* O interstitial in amorphous In-Ga-Zn-O (In:Ga:Zn = 5:1:3), averaged across sites: HSE06 (relaxed in HSE06) + transition-state theory with r²SCAN prefactors (remark: a learned potential made the glass; not checked against measurements; it may sooner change its charge at most sites; a lower hop is often missed) log10(rate/s⁻¹) of O-O bond migration to a new O pair, lowest barrier, q = 0, T = 100 °C -6.3, log10(rate/s⁻¹) of O-O bond migration to a new O pair, lowest barrier, q = 0, T = 250 °C -0.8, log10(rate/s⁻¹) of O-O bond migration to a new O pair, lowest barrier, q = 0, T = 400 °C 2.3
* amorphous phase of In-Ga-Zn-O with 1:3:6 cation stoichiometry, O atom (bonded to 1 In and 3 Zn; 3.34 Å from the defect) at interstitial H (charge -1; as a hydroxyl; nearest metals Ga at 2.5 Å, Zn at 2.7 Å, Ga at 2.8 Å, Zn at 2.9 Å and In at 2.9 Å): r2SCAN (remark: not checked against measurements; a learned potential made the glass; metals trap two of the electrons, and in HSE06 such forms are almost never as stable as charge +1; includes a lasting rearrangement of the glass; without the cell's charged background, about 0.2 eV higher per unit of positive charge; with the core hole its sign may differ) initial-state O 1s core-level binding energy shift relative to the O average in the defect-free film -0.26 eV, O 1s binding energy shift without final-state effects, relative to the same atom in the absence of the defect 0.05 eV